Calculated properties

PBE gives ordered Hf₀.₅Zr₀.₅N [P-6m2] (remark: doubtful) a Fermi velocity averaged over the Fermi surface of 4.746 10⁵ m/s. PBE gives InGaNAs [R3m] (remark: doubtful) a Fermi velocity averaged over the Fermi surface of 3.694 10⁵ m/s. r2SCAN predicts that hcp gold has a Fermi velocity averaged over the Fermi surface of 13.54 10⁵ m/s. PBE gives ordered TaAs₀.₅P₀.₅ [P-6m2] (remark: doubtful) a Fermi velocity averaged over the Fermi surface of 3.172 10⁵ m/s. PBE+D3 gives AlInNSb [P3m1] (remark: doubtful) a Fermi velocity averaged over the Fermi surface of 4.017 10⁵ m/s. PBE predicts that Au₂Pd [I4/mmm] has a Fermi velocity averaged over the Fermi surface of 7.891 10⁵ m/s. PBE gives AgInSn [Amm2] a Fermi velocity averaged over the Fermi surface of 11.23 10⁵ m/s. PBEsol gives L1₁-ordered CuPt a Fermi velocity averaged over the Fermi surface of 7.187 10⁵ m/s.